DFT results

We ran B3LYP on Zn₆S₅Te (space group R3) and found that its computed band-gap energy is 3.13 eV.

When Ni3Co (space group P63/mmc) (+1.2% biaxial strain in the (0001) plane) is calculated with DFT (PBEsol), the computed band-gap energy is 0.00 eV.

We ran r2SCAN+D3(BJ)-ATM on C14H22CuN4 (space group P-1) and found that its computed band-gap energy is 1.57 eV.

When SnSeO₅ (space group C2/c) (pressurized to 6 GPa) is calculated with DSH, the computed band-gap energy is 5.57 eV.

When Al₂Bi₂Se₅ (space group P3̄m1) is calculated with HSE06 hybrid DFT, the computed band-gap energy is 0.00 eV.

We ran DD-r2SCANH on KNaTl2Cl8 (space group I-4) (-2% uniaxial strain along [100]) and found that its computed band-gap energy is 4.82 eV.

When Fe3CoPd2Ni6 (space group P4mm) is calculated with HSE06 hybrid DFT, the computed band-gap energy is 0.00 eV.

When BeAg₂HfS₄ (space group I4̄2m) is calculated with DFT (PBEsol), the computed band-gap energy is 1.78 eV.